Calculations on an MFM capacitor at V = 0 (film: Pca21 Hf₀.₅Zr₀.₅O₂ (001), both electrodes: RuO₂ (100) with O termination) (8 cation planes thick, ordered alloy, rutile RuO2 strained to fit the film, abrupt single-domain model, polarization counted from cubic fluorite, with 1 O removed for each outermost cation at its top interface, polarized away from the top interface) with r²SCAN+rVV10 (remark: not checked against measurements; an electrode reconstructed; sensitive to spin) yield an electric flux density D at mid-thickness of the film of 50.1 μC/cm².